DFT results

Within DFT (r2SCAN), a thin (11-20)-oriented layer of YIr2O6 (about 10 Å thick (on the ordered crystal's own axes), with C for the outermost O) is found to have a WF of 5.46 eV.